Relaxed structures from a DFT study of a free-standing (0001) film of 6 cation layers cut from wurtzite (P63mc) ZnO; 2×2 cell, with 3 × (Cl⁻ added on the positive face and H⁺ added on the negative face) per 36 Å² cell

They can include metastable forms, forms that only their symmetry keeps from distorting, and reference structures, such as a clean host or a free molecule. Many lattices were held, and may come from another functional. Learned potentials proposed many of the starting structures, and made any amorphous part.

A film (3 Cl, 3 H, 24 O and 24 Zn atoms), relaxed in r2SCAN+rVV10:
54
Lattice="6.4613 0 0 3.2307 5.5957 0 0 0 30.7" pbc="T T F"
H 3.24 1.872 6.978
H 6.492 1.872 6.978
H 4.866 4.687 6.978
O 3.256 1.881 7.947
O 6.476 1.881 7.948
O 4.866 4.669 7.947
O 8.097 4.676 7.872
Zn 4.866 0.816 8.665
Zn 1.636 0.945 8.71
Zn 3.139 3.808 8.665
Zn 6.594 3.808 8.666
O 1.637 0.944 10.595
O 4.866 0.951 10.578
O 3.256 3.74 10.578
O 6.478 3.741 10.578
Zn 3.263 1.885 11.327
Zn 6.47 1.884 11.323
Zn 4.867 4.66 11.327
Zn 8.098 4.676 11.325
O 3.251 1.878 13.241
O 6.483 1.877 13.237
O 4.868 4.671 13.241
O 8.101 4.676 13.24
Zn 1.635 0.943 13.963
Zn 4.869 0.946 13.967
Zn 3.252 3.742 13.974
Zn 6.486 3.74 13.967
O 1.63 0.936 15.88
O 4.867 0.952 15.883
O 3.253 3.74 15.892
O 6.493 3.736 15.883
Zn 3.244 1.867 16.607
Zn 6.484 1.874 16.618
Zn 4.88 4.669 16.606
Zn 8.098 4.684 16.608
O 3.223 1.858 18.523
O 6.485 1.875 18.536
O 4.899 4.654 18.523
O 8.102 4.708 18.524
Zn 3.254 3.74 19.187
Zn 1.616 0.918 19.276
Zn 4.86 0.974 19.276
Zn 6.517 3.733 19.276
O 3.255 3.739 21.09
O 1.587 0.849 21.192
O 4.816 1.033 21.192
O 6.592 3.74 21.192
Zn 3.203 1.908 21.877
Zn 4.868 4.611 21.876
Zn 8.156 4.699 21.876
Zn 6.485 1.874 22.166
Cl 1.918 2.348 23.722
Cl 5.126 3.277 23.721
Cl 9.178 5.591 23.722
